| Compound | Case | Method | Remark | Result |
|---|---|---|---|---|
| the reaction Rh(Me-amd)(CO)2* + O* → Rh(CH3NC(CH3)NCH2)(CO)2* + OH* on Rh(111) precovered with 10.2 O per nm² | 1.57 nm² cell, Me-amd: N,N'-dimethylacetamidinate | harmonic transition-state theory on optB88-vdW//rev-vdW-DF2 | the same calculation in rev-vdW-DF2 missed its lab check on clean surfaces' barriers; the barrier may be too high, as the path starts above the reactants' lowest state; may be too fast, as any rise to the separated fragments isn't counted | log10 of the forward rate constant in s⁻¹ (200 °C, per site at unit coverages) 3.6; log10 of the forward rate constant in s⁻¹ (300 °C, per site at unit coverages) 5.6; log10 of the forward rate constant in s⁻¹ (400 °C, per site at unit coverages) 7.0 |
| elementary step RuCl2(CO)3* + H* → RuCl(CO)3* + HCl* on Ru(0001) | - | harmonic transition-state theory on rev-vdW-DF2 | this method missed its lab check on barriers; the path's real top is probably higher; only an estimate, as no saddle converged | log10 of the forward rate constant in s⁻¹ (200 °C, per site at unit coverages) -5.7; log10 of the forward rate constant in s⁻¹ (300 °C, per site at unit coverages) -2.4; log10 of the forward rate constant in s⁻¹ (400 °C, per site at unit coverages) -0.1 |
| the reaction AlH3(N(CH3)3)* → AlH2(N(CH3)3)* + H* on Ir(111) precovered with 6.8 Cl per nm² | 1.03 nm² cell | harmonic transition-state theory on RPBE//rev-vdW-DF2 | an adsorbed state may be short-lived; it may split as it lands; the saddle has no imaginary mode on a rigid slab; may be too fast, as any rise to the separated fragments isn't counted | log10 of the forward rate constant in s⁻¹ (200 °C) 11.0; log10 of the forward rate constant in s⁻¹ (300 °C) 11.3; log10 of the forward rate constant in s⁻¹ (400 °C) 11.5 |
| Hf(NH)Cl* dissociation into HfCl* and NH* on the Hf/N-terminated HfN(100) surface | - | harmonic transition-state theory on optB88-vdW//rev-vdW-DF2 | the same calculation in rev-vdW-DF2 missed its lab check on barriers | log10 of the forward rate constant in s⁻¹ (200 °C) -14.5; log10 of the forward rate constant in s⁻¹ (300 °C) -9.8; log10 of the forward rate constant in s⁻¹ (400 °C) -6.5; log10 of the backward rate constant in s⁻¹ (300 °C, per site at unit coverages) 10.1 |
| reaction Co(tmeda)Cl2* → CoCl2* + tmeda* on Si-terminated CoSi2(111) precovered with 8.1 Cl per nm² | 1.49 nm² cell, tmeda: tetramethylethylenediamine | harmonic transition-state theory on r²SCAN+rVV10//rev-vdW-DF2 | the same calculation in rev-vdW-DF2 missed its lab check on clean surfaces' barriers; the surface itself rearranges; only an estimate, as no saddle converged; may be too fast, as any rise to the separated fragments isn't counted | log10 of the forward rate constant in s⁻¹ (200 °C) -9.6; log10 of the forward rate constant in s⁻¹ (300 °C) -5.2; log10 of the forward rate constant in s⁻¹ (400 °C) -2.1; log10 of the reaction probability per collision from the gas (300 °C, if the layer doesn't block it) -16.2 |
| the reaction AlCl3* → AlCl2* + Cl* on Al/Co-terminated CoAl(110) precovered with 3.3 PF3 per nm² | 0.91 nm² cell | harmonic transition-state theory on rev-vdW-DF2 | this method missed its lab check on clean surfaces' barriers; may be too fast, as any rise to the separated fragments isn't counted; further bonds break past the saddle | log10 of the forward rate constant in s⁻¹ (200 °C) 9.3; log10 of the forward rate constant in s⁻¹ (300 °C) 10.0; log10 of the forward rate constant in s⁻¹ (400 °C) 10.4; log10 of the reaction probability per collision from the gas (300 °C, if the layer doesn't block it) 0.0 |
| reaction Al(Me-amd)I2* → AlI2* + Me-amd* on Al/Cu-terminated θ-CuAl2(101) | Me-amd: N,N'-dimethylacetamidinate | harmonic transition-state theory on optB88-vdW//rev-vdW-DF2 | the same calculation in rev-vdW-DF2 missed its lab check on barriers | log10 of the forward rate constant in s⁻¹ (200 °C) 8.8; log10 of the forward rate constant in s⁻¹ (300 °C) 9.6; log10 of the forward rate constant in s⁻¹ (400 °C) 10.2; log10 of the reaction probability per collision from the gas (300 °C) 0.0 |
| reaction SiH4* + Cl* → SiH3* + HCl* on Si-terminated tetragonal WSi2(112) precovered with 8.0 Cl per nm² | cell cross-section 1.24 nm^2 | harmonic transition-state theory on r²SCAN+rVV10//rev-vdW-DF2 | the same calculation in rev-vdW-DF2 missed its lab check on clean surfaces' barriers; the surface itself rearranges; the layer rearranges into a lower form than its reference; the layer has a lower arrangement that the search missed; the barrier may be too high, as the path starts above the reactants' lowest state; the layer rearranges into a higher form than its reference, and a lower one may exist; may include a further rebuilding of the surface | log10 of the forward rate constant in s⁻¹ (200 °C, per site at unit coverages) -8.1; log10 of the forward rate constant in s⁻¹ (300 °C, per site at unit coverages) -4.7; log10 of the forward rate constant in s⁻¹ (400 °C, per site at unit coverages) -2.3 |
| reaction Mo(C6H6)(CO)3* + O* → Mo(cyclo[CCHCHCHCHCH])(CO)3* + OH* on Mo(110) precovered with 9.1 O per nm² | cell cross-section 1.75 nm^2 | harmonic transition-state theory on RPBE//rev-vdW-DF2 | the barrier may be far too high, as the path may not begin at the reactant's lowest pose; may be too fast, as any rise to the separated fragments isn't counted | log10 of the forward rate constant in s⁻¹ (200 °C, per site at unit coverages) -19.5; log10 of the forward rate constant in s⁻¹ (300 °C, per site at unit coverages) -13.7; log10 of the forward rate constant in s⁻¹ (400 °C, per site at unit coverages) -9.6 |
| dissociation of adsorbed AlI3 into adsorbed AlI2 and I on Al/Rh-terminated RhAl(110) at a preadsorbed Rh coverage of 15.8 nm⁻² | cell cross-section 1.01 nm^2 | harmonic transition-state theory on optB88-vdW//rev-vdW-DF2 | the same calculation in rev-vdW-DF2 missed its lab check on clean surfaces' barriers; the surface itself rearranges; a bond is so stretched that an adsorbate may be little more than its pieces; an adsorbed state may be short-lived; it may split as it lands; a ligand has nearly left the adsorbed molecule; may be too fast, as any rise to the separated fragments isn't counted | log10 of the forward rate constant in s⁻¹ (200 °C) 9.7; log10 of the forward rate constant in s⁻¹ (300 °C) 10.2; log10 of the forward rate constant in s⁻¹ (400 °C) 10.5 |
| Al(CH3CH(CH2)CH3)2* + ZrI4* → Al(CH3CH(CH2)CH3)2I* + ZrI3* at the Al-terminated D0_23-type ZrAl3(110) surface | - | harmonic transition-state theory on optB88-vdW//rev-vdW-DF2 | the same calculation in rev-vdW-DF2 missed its lab check on barriers; close to its periodic image, so may depend on the cell's size | log10 of the forward rate constant in s⁻¹ (200 °C, per site at unit coverages) 7.4; log10 of the forward rate constant in s⁻¹ (300 °C, per site at unit coverages) 8.3; log10 of the forward rate constant in s⁻¹ (400 °C, per site at unit coverages) 9.0; log10 of the backward rate constant in s⁻¹ (300 °C, per site at unit coverages) 11.9 |
| SiH2I2* → SiHI2* + H* on Si-terminated C54-TiSi2(111) with preadsorbed CH3CH(CH3)O at 4.4 nm⁻² | cell cross-section 1.36 nm^2 | harmonic transition-state theory on optB88-vdW//rev-vdW-DF2 | the same calculation in rev-vdW-DF2 missed its lab check on clean surfaces' barriers; the surface itself rearranges; the layer rearranges into a lower form than its reference; an adsorbed state may be short-lived; the layer has a lower arrangement that the search missed; counts from the reactant's rearranged layer; the top may be too high, as its layer is in a higher form than the reactant's; the search may have missed a lower arrangement of the layer | log10 of the forward rate constant in s⁻¹ (200 °C) -9.7; log10 of the forward rate constant in s⁻¹ (300 °C) -5.8; log10 of the forward rate constant in s⁻¹ (400 °C) -3.2 |
| decomposition of adsorbed CC(O)CHC(O)O to adsorbed OC(O)CHCO and adsorbed atomic carbon on the Pt(111) surface | - | harmonic transition-state theory on r²SCAN+rVV10//rev-vdW-DF2 | the same calculation in rev-vdW-DF2 missed its lab check on barriers | log10 of the forward rate constant in s⁻¹ (200 °C) 5.6; log10 of the forward rate constant in s⁻¹ (300 °C) 7.0; log10 of the forward rate constant in s⁻¹ (400 °C) 8.0; log10 of the backward rate constant in s⁻¹ (300 °C, per site at unit coverages) 2.4 |
| dissociation of adsorbed SiH4 into adsorbed SiH3 and H on Cl-covered, Si-terminated tetragonal MoSi2(112) (4.8 Cl nm⁻²) | cell cross-section 1.24 nm^2 | harmonic transition-state theory on rev-vdW-DF2 | this method missed its lab check on clean surfaces' barriers; the saddle has no imaginary mode on a rigid slab | log10 of the forward rate constant in s⁻¹ (200 °C) 8.9; log10 of the forward rate constant in s⁻¹ (300 °C) 9.2; log10 of the forward rate constant in s⁻¹ (400 °C) 9.4 |
| decomposition of NH2* to NH* + H* on Ru/Si-terminated RuSi(110) in the CsCl structure type, preloaded with 14.4 Si/nm² | cell cross-section 0.97 nm^2 | harmonic transition-state theory on optB88-vdW//rev-vdW-DF2 | the same calculation in rev-vdW-DF2 missed its lab check on clean surfaces' barriers; the surface itself rearranges | log10 of the forward rate constant in s⁻¹ (200 °C) 6.1; log10 of the forward rate constant in s⁻¹ (300 °C) 7.0; log10 of the forward rate constant in s⁻¹ (400 °C) 7.7; log10 of the backward rate constant in s⁻¹ (300 °C, per site at unit coverages) 4.1 |
| the reaction SiClI* → SiI* + Cl* on Sc/Si-terminated ScSi(010) (axes c < a < b) | - | harmonic transition-state theory on optB88-vdW//rev-vdW-DF2 | the same calculation in rev-vdW-DF2 missed its lab check on barriers; the saddle is mainly another motion than the bond's breaking | log10 of the forward rate constant in s⁻¹ (200 °C) 12.0; log10 of the forward rate constant in s⁻¹ (300 °C) 12.0; log10 of the forward rate constant in s⁻¹ (400 °C) 12.0; log10 of the backward rate constant in s⁻¹ (300 °C, per site at unit coverages) -2.5 |
| AlH2Cl(ads) → AlHCl(ads) + H(ads) on Al-terminated Ni2Al3(10-11) | - | harmonic transition-state theory on optB88-vdW//rev-vdW-DF2 | the same calculation in rev-vdW-DF2 missed its lab check on barriers | log10 of the forward rate constant in s⁻¹ (200 °C) 8.1; log10 of the forward rate constant in s⁻¹ (300 °C) 9.0; log10 of the forward rate constant in s⁻¹ (400 °C) 9.7; log10 of the backward rate constant in s⁻¹ (300 °C, per site at unit coverages) 8.8; log10 of the reaction probability per collision from the gas (300 °C) 0.0 |
| reaction Ti(N(CH3)2)3(Cp)* → Ti(N(CH3)2)2(Cp)* + N(CH3)2* on Si-terminated TiSi(210) (axes b < c < a) | - | harmonic transition-state theory on optB88-vdW//rev-vdW-DF2 | the same calculation in rev-vdW-DF2 missed its lab check on barriers | log10 of the forward rate constant in s⁻¹ (200 °C) 4.8; log10 of the forward rate constant in s⁻¹ (300 °C) 6.0; log10 of the forward rate constant in s⁻¹ (400 °C) 6.9; log10 of the backward rate constant in s⁻¹ (300 °C, per site at unit coverages) -2.7; log10 of the reaction probability per collision from the gas (300 °C) -2.1 |
| the reaction Al(N(CH3)2)(Me-amd)* → Al(Me-amd)* + N(CH3)2* on Al-terminated NiAl(100) | Me-amd: N,N'-dimethylacetamidinate | harmonic transition-state theory on optB88-vdW//rev-vdW-DF2 | the same calculation in rev-vdW-DF2 missed its lab check on barriers | log10 of the forward rate constant in s⁻¹ (200 °C) 5.3; log10 of the forward rate constant in s⁻¹ (300 °C) 6.8; log10 of the forward rate constant in s⁻¹ (400 °C) 7.8; log10 of the backward rate constant in s⁻¹ (300 °C, per site at unit coverages) 3.7 |
| the reaction Ti(Cp)* → Ti(cyclo[CCHCHCHCH])* + H* on Si/Ti-terminated Ti5Si3(0001) | - | harmonic transition-state theory on RPBE//rev-vdW-DF2 | - | log10 of the forward rate constant in s⁻¹ (200 °C) 2.4; log10 of the forward rate constant in s⁻¹ (300 °C) 4.2; log10 of the forward rate constant in s⁻¹ (400 °C) 5.4 |
| the reaction Ru(C6H6)(chd)* → Ru(C6H6)* + chd* on Al-terminated RuAl(100) precovered with 14.9 Al per nm² | 1.61 nm² cell, chd: 1,3-cyclohexadiene | harmonic transition-state theory on rev-vdW-DF2 | this method missed its lab check on clean surfaces' barriers; the barrier may be too high, as the path starts above the reactants' lowest state; the layer is metastable; no saddle, and the path may rise further; may be too fast, as any rise to the separated fragments isn't counted | log10 of the forward rate constant in s⁻¹ (200 °C) -20.3; log10 of the forward rate constant in s⁻¹ (300 °C) -14.5; log10 of the forward rate constant in s⁻¹ (400 °C) -10.4; log10 of the reaction probability per collision from the gas (300 °C) -24.8 |